Computed values

rev-vdW-DF2//r2SCAN+rVV10 gives 1,3-dimethylimidazol-2-ylidene adsorbed on Si(100)-(2×1), with one OH and one H on each dimer, and every OH on the same side of the row (coverage 0.85 × 10¹⁴ cm⁻², molecular state) (remark: not checked against measurements; at best metastable, as a reacted form is lower in r2SCAN+rVV10) an adsorption energy (negative if bound) of -1.00 eV.
rev-vdW-DF2 predicts that I adsorbed on the Al/Ni-terminated (110) surface of NiAl with 10.7 preadsorbed O atoms per nm² (A = 0.94 nm²) (remark: this method missed its lab check on clean surfaces; the surface itself rearranges) has an adsorption energy (negative if bound) of -2.43 eV and a change in adsorption energy from the clean surface (positive if weaker) of 0.31 eV.
rev-vdW-DF2 predicts that IrCp(CO)2 adsorbed on Ir(111) (remark: this method missed its lab check) has an adsorption energy (negative if bound) of -3.55 eV and a formation energy (against Ir(s), CH4(g), H2O(g) and H2(g)) of 6.78 eV.
rev-vdW-DF2//r2SCAN+rVV10 gives GaEt3 adsorbed on a free monolayer of WSe2 (coverage 0.66 × 10¹⁴ cm⁻², molecular state) (remark: not checked against measurements) an adsorption energy (negative if bound) of -0.67 eV.
HSE06-D3//r2SCAN+rVV10 predicts that pyrrole adsorbed on hydroxylated anatase TiO2(001), with 4.7 terminal OH per nm² (coverage 0.78 × 10¹⁴ cm⁻², molecular state) (remark: not checked against measurements; the real surface's reconstruction is left out) has an adsorption energy (negative if bound) of -0.76 eV.
vdW-DF2 predicts that SiPh(OMe)3 adsorbed on bare Co(0001) (coverage 0.68 × 10¹⁴ cm⁻², molecular state) (remark: the same calculation in r2SCAN+rVV10 missed its lab check) has an adsorption energy (negative if bound) of -0.88 eV.
ωB97M-V//r2SCAN+rVV10 gives acetylacetone (enol) adsorbed on amorphous SiO2 with 4.1 F per nm² (coverage 0.69 × 10¹⁴ cm⁻², molecular state) (remark: not checked against measurements; one small patch, and a learned potential made the glass; the surface is metastable, as it has a lower form) an adsorption energy (negative if bound) of -0.85 eV.
rev-vdW-DF2 gives SOCl2 adsorbed on Ru(0001), with a full layer of H in fcc hollows (coverage 0.99 per nm², intact) (remark: not checked against measurements) an adsorption energy (negative if bound) of -0.35 eV.
r2SCAN+rVV10 predicts that atomic H adsorbed on TiN(111), with a full layer of F in the places of the next N (coverage of 1.08 nm⁻²) (remark: not checked against measurements; an idealized termination; a bond of the surface opens) has an adsorption energy (negative if bound) of -1.46 eV and an adsorption energy (against half a free H2 molecule) of 0.88 eV.
rev-vdW-DF2//r2SCAN+rVV10 gives SiCl4 adsorbed on AlN(10-10), with one F on each top Al and one H on each top N (coverage 1.08 per nm², intact) (remark: not checked against measurements) an adsorption energy (negative if bound) of -0.38 eV.
HSE06-D3//r2SCAN+rVV10 predicts that AlMe2Cl adsorbed on GaN(0001), with NH2 on three in four of the top Ga atoms and NH3 on the rest (coverage 0.95 × 10¹⁴ cm⁻², molecular state) (remark: not checked against measurements; the slab has an unscreened polarization field; counts from the monomer, though the vapour can be largely dimers) has an adsorption energy (negative if bound) of -1.46 eV.
r2SCAN+rVV10//rev-vdW-DF2 predicts that Ni(PF3)4 adsorbed on the mixed nickel/silicon-terminated (111) face of NiSi already covered with 2.6 hydrogen atoms per square nanometer (A = 1.54 nm²) (remark: the same calculation in rev-vdW-DF2 missed its lab check on clean surfaces) has an adsorption energy (negative if bound) of -0.61 eV and a change in adsorption energy from the clean surface (positive if weaker) of 0.02 eV.
RPBE-D3//r2SCAN+rVV10 predicts that Si(OEt)4 adsorbed on hydroxylated monoclinic HfO2(-111), with 2.3 terminal OH, 2.3 bridging OH and 2.3 H2O per nm² (coverage 0.76 × 10¹⁴ cm⁻², molecular state) (remark: not checked against measurements) has an adsorption energy (negative if bound) of -1.15 eV.
optB88-vdW//rev-vdW-DF2 predicts that adsorbed cyclo[C(CH3)(SiH3)CHCHCHCH] on the Si-terminated PtSi(011) surface (axes b < a < c) (remark: the same calculation in rev-vdW-DF2 missed its lab check) has an adsorption energy (negative if bound) of -1.80 eV and a formation energy (against CH4(g), SiH4(g) and H2(g)) of 4.78 eV.
rev-vdW-DF2 predicts that CHF3 adsorbed on W(110)-(2×1)-O with 0.5 ML O in threefold hollows (coverage 0.88 × 10¹⁴ cm⁻², molecular state) (remark: not checked against measurements) has an adsorption energy (negative if bound) of -0.24 eV.
rev-vdW-DF2 predicts that CH3Cl adsorbed on N-terminated ε-TaN(10-11) (remark: this method missed its lab check) has an adsorption energy (negative if bound) of -1.12 eV and a formation energy (against CH4(g), HCl(g) and H2(g)) of -0.28 eV.
rev-vdW-DF2 gives SiH2Cl2/CoSi2(111) (Si-terminated) (remark: this method missed its lab check) an adsorption energy (negative if bound) of -0.35 eV and a formation energy (against HCl(g), SiH4(g) and H2(g)) of -1.94 eV.
r2SCAN+rVV10 gives Si5H12 adsorbed on bare Cu(111) (coverage 1.14 per nm², intact) (remark: this method missed its lab check; partly dissociated, with a bond stretched by over 18%; at best metastable, as a reacted form is lower in r2SCAN+rVV10) an adsorption energy (negative if bound) of -2.85 eV.
RPBE-D3//r2SCAN+rVV10 predicts that SiCl4(ads) on bare β-phase Si3N4(10-10) (coverage 0.76 × 10¹⁴ cm⁻², molecular state) (remark: not checked against measurements; at best metastable, as a reacted form is lower in r2SCAN+rVV10) has an adsorption energy (negative if bound) of -0.73 eV.
RPBE predicts that B2H6/C54-TiSi2(001), clean surface (coverage 0.64 × 10¹⁴ cm⁻², molecular state) (remark: not checked against measurements; the thin slab distorts; the surface is metastable, as it has a lower form; at best metastable, as a reacted form is lower in r2SCAN+rVV10) has an adsorption energy (negative if bound) of -0.13 eV.
HSE06-D3//r2SCAN+rVV10 gives SiHCl3-adsorbed hydroxylated bixbyite Y2O3 (111) surface, 3.1 bridging OH groups/nm² (coverage 0.52 × 10¹⁴ cm⁻², molecular state) (remark: not checked against measurements; at best metastable, as a reacted form is lower in r2SCAN+rVV10) an adsorption energy (negative if bound) of -2.48 eV.
rev-vdW-DF2 gives CH2CCH2/NiSi2(111) (Si-terminated) (remark: this method missed its lab check) an adsorption energy (negative if bound) of -2.04 eV and a formation energy (against CH4(g) and H2(g)) of 2.66 eV.
r2SCAN+rVV10//rev-vdW-DF2 gives surface-bound SiF2I2 on silicon-terminated tetragonal WSi2(112) (remark: the same calculation in rev-vdW-DF2 missed its lab check) an adsorption energy (negative if bound) of -0.56 eV and a formation energy (against HF(g), SiH4(g), HI(g) and H2(g)) of -4.55 eV.
optB88-vdW//rev-vdW-DF2 gives HCl on the Si-terminated IrSi(011) surface (axes b < a < c) (remark: the same calculation in rev-vdW-DF2 missed its lab check) an adsorption energy (negative if bound) of -0.36 eV.
rev-vdW-DF2//r2SCAN+rVV10 predicts that freestanding monolayer h-BN with adsorbed H2 (coverage 0.74 × 10¹⁴ cm⁻², molecular state) (remark: not checked against measurements) has an adsorption energy (negative if bound) of -0.05 eV.
HSE06-D3//r2SCAN+rVV10 predicts that atomic H adsorbed on hydroxylated α-Al2O3(0001), with 5.1 terminal OH and 5.1 bridging OH per nm² (coverage of 0.73 nm⁻²) (remark: not checked against measurements) has an adsorption energy (negative if bound) of -0.08 eV and an adsorption energy (against half a free H2 molecule) of 2.19 eV.
optB88-vdW//rev-vdW-DF2 gives Hdmap adsorbed on Ni(111) (Hdmap: 1-dimethylamino-2-propanol) (remark: the same calculation in rev-vdW-DF2 missed its lab check) an adsorption energy (negative if bound) of -1.25 eV and a formation energy (against CH4(g), H2O(g), NH3(g) and H2(g)) of 3.23 eV.
RPBE//rev-vdW-DF2 predicts that SiF2 adsorbed on Si-terminated hexagonal MoSi2(10-11) (remark: the same calculation in rev-vdW-DF2 missed its lab check) has an adsorption energy (negative if bound) of -1.65 eV and a formation energy (against HF(g), SiH4(g) and H2(g)) of -2.54 eV.
rev-vdW-DF2 predicts that Rh(111) with adsorbed CH3CH2NHCH3 (remark: this method missed its lab check) has an adsorption energy (negative if bound) of -1.43 eV and a formation energy (against CH4(g), NH3(g) and H2(g)) of 1.01 eV.
HSE06-D3//r2SCAN+rVV10 predicts that EtI adsorbed on bare monoclinic WO3(001) (coverage 0.92 × 10¹⁴ cm⁻², molecular state) (remark: not checked against measurements) has an adsorption energy (negative if bound) of -0.91 eV.
rev-vdW-DF2//r2SCAN+rVV10 predicts that AlMe2Cl adsorbed on fluorinated monoclinic ZrO2(-111), with 18.0 F per nm² (coverage 0.75 × 10¹⁴ cm⁻², molecular state) (remark: not checked against measurements; counts from the monomer, though the vapour can be largely dimers; the surface is metastable, as it has a lower form; at best metastable, as a reacted form is lower in r2SCAN+rVV10; a bond of the surface opens) has an adsorption energy (negative if bound) of -1.19 eV.
rev-vdW-DF2//r2SCAN+rVV10 predicts that iPrOH adsorbed on Si0.5Ge0.5(100)-(2×1), with one H on each dimer atom (coverage 0.82 × 10¹⁴ cm⁻², molecular state) (remark: not checked against measurements; one random arrangement of the alloy) has an adsorption energy (negative if bound) of -0.33 eV.